compound; system; theory; remark; result
TiN(111), with a full layer of NH in the places of the next N; "Ti atom (in C9H21O3Ti; bonded to 3 O, and to N of the surface) of the adsorbed product of the step N-H* + Ti(OiPr)4 → N-Ti(OiPr)3* + iPrOH, coverage 1.08 per nm²"; r2SCAN+rVV10; "an idealized termination; the product may have lower forms"; "bond length Ti-O 1.83 Å; bond length Ti-N (to the surface) 1.87 Å; height above the adsorbate-free surface's top heavy atom 1.9 Å"
amorphous InGaZnO4 with 6.9 OH per nm²; "Ti atom (in Cl2HOTi; bonded to O and 2 Cl, and to 2 O of the surface) of the adsorbed product of the step O-TiCl3* + H2O → O-TiCl2(OH)* + HCl (earlier: TiCl4 binds at O-H and loses Cl as HCl), coverage 0.86 per nm²"; r2SCAN+rVV10; "one small patch, and a learned potential made the glass; the surface is metastable, as it has a lower form; the product may have lower forms"; "bond length Ti-O 2.00 Å; shortest bond length Ti-Cl 2.25 Å; longest bond length Ti-Cl 2.31 Å; shortest bond length Ti-O (to the surface) 1.73 Å; longest bond length Ti-O (to the surface) 2.01 Å; height above the adsorbate-free surface's top heavy atom 0.3 Å"